Calculated properties

Calculations on a neutral Al-on-Pt antisite in BaPtAl2 [Cmcm] (32-atom cell, from the pure elements) with optB88-vdW (remark: doubtful: it includes the strain energy of another functional's geometry) yield a formation energy E_f of 2.11 eV.
Calculations on the (11-20) surface of KZnP [P63/mmc] (8.1 Å film) with hybrid DFT (HSE06) yield a calculated smallest direct gap of 2.053 eV.